DFT results

Q: What does r²SCAN give for Zr3Fe4Ge4 [Immm, #71]?
A: The net spin moment is 0.00 Bohr magnetons per atom.